First-principles data

crystal & symmetry & system & theory & result \\
\hline
orthorhombic ScPb2TaO6 & Pmm2 & -3% axial strain in the [100] direction & mBJ & theoretical smallest direct gap 3.816 eV \\
rhombohedral ordered SnS0.2Se0.8 & R-3m & - & GGA-PBEsol & formation energy -0.45 eV per atom \\